First-principles data

formula; symmetry; method; result
Li3PaBr8; R-3m; r²SCAN+rVV10; "nearest neighbours (Li–Br) 2.59 Å; nearest neighbours (Pa–Br) 2.71 Å"
MnZrF6·5H2O; C2; r²SCAN+U+rVV10; formation energy -2.0 eV/atom
Cs2KCa2Cl7; I4/mmm; r²SCAN+rVV10; "mean Bader charge (Cs) 0.87 e; mean Bader charge (K) 0.91 e; mean Bader charge (Ca) 1.58 e; mean Bader charge (Cl) -0.83 e"
YAu4In; P4/mmm; r2SCAN; "mean Bader basin volume (Y) 14.0 Å³; mean Bader basin volume (Au) 22.6 Å³; mean Bader basin volume (In) 16.8 Å³"
silver fluoride (AgF); Pmmn; r2SCAN; nearest neighbours (Ag–F) 2.40 Å
BiRhBr6; C2; HSE06; "theoretical least direct gap 2.50 eV; theoretical band gap with spin-orbit coupling 2.16 eV; theoretical least direct gap with spin-orbit coupling 2.34 eV"
La10Ga3As3; P-62m; r2SCAN; states at the Fermi level 0.81 per eV per atom
LaAgTeSe; R-3m; r2SCAN; r2SCAN gap without the coupling 1.79 eV